compound  symmetry  functional  ion-clamped dielectric constant (r²SCAN)
ZrW2O8  C2/c  r²SCAN  4.38
Pb3ZnNb2O9  Cm  r²SCAN  5.91
Al31Si16BiTe16  P2  r²SCAN  10.24
spinel MgSc₂Se₄  No. 227  r²SCAN  6.64
tetragonal SrAg₂GeS₄  No. 121  r²SCAN  6.11
tetragonal LiSr₄Si₄N₈F  No. 104  r²SCAN  4.21
Sr3MgSi2O8  C2/c  r²SCAN  3.04
tetragonal MgCd₄O₅  No. 82  r²SCAN  5.23
monoclinic La₂OSe₂  No. 14  r²SCAN  6.36
orthorhombic Sn₃Se₄  No. 55  r²SCAN  8.89
orthorhombic CdGeN₂  No. 26  r²SCAN  6.54
tetragonal LiMg₆ScO₈  No. 123  r²SCAN  3.29
tetragonal AgZn₂GaS₄  No. 121  r²SCAN  5.85
monoclinic KAlTe₂  No. 15  r²SCAN  4.94
monoclinic Pb₃TiO₅  No. 4  r²SCAN  5.29
trigonal In₂Ga₄O₉  No. 165  r²SCAN  4.20